Computed values

With RPBE, we obtain for an Al substitutional on Zn in BeZnSe2 (I-42d, tetragonal) (substitution level 1/8) (remark: doubtful) a total spin moment per cell of 0.407 μB and a maximum local spin moment of 0.087 μB. Calculations on a neutral Zn interstitial in MnZnS2 (Cm) (32-atom cell) with r²SCAN yield a total spin moment per cell of 1.938 μB and a maximum local spin moment of 4.086 μB. Calculations on an Ag substitutional on Ca in CaMgF4 (P4/mmm, tetragonal) (substitution level 1/4) with vdW-DF2 yield a total spin moment per cell of 1 μB and a maximum local spin moment of 0.563 μB. With vdW-DF-cx, we obtain for an Ir substitutional on Pt (site 4 of 4) in Fe4Pt5Ni7 (Cmm2, orthorhombic) (dopant: Ir, 20%) (remark: doubtful) a total spin moment per cell of 18.57 μB. Calculations on a Pt substitutional on Mn in NaMnO2 (sodium manganese(III) oxide) (P-1, triclinic) (substitution level 1/8) with PBE yield a total spin moment per cell of 3 μB and a maximum local spin moment of 3.486 μB. Calculations on a neutral Sr vacancy (6-fold site) in Sr2SnS4 (Ama2) (28-atom cell) with PBEsol yield a total spin moment per cell of 2 μB and a maximum local spin moment of 0.473 μB. Calculations on P substituting for Te in CaTe2 (Pa-3) (1 in 16) with mBJ yield a total spin moment per cell of 1 μB and a maximum local spin moment of 0.300 μB. With PBE+D3, we obtain for a neutral missing Al atom in Al2PAs (P-4m2, tetragonal) (cell size N_atoms = 32) (remark: doubtful: the moment doesn't fit the electron count, so bands are partly filled on this k-mesh) a total spin moment per cell of 1.691 μB and a maximum local spin moment of 0.352 μB.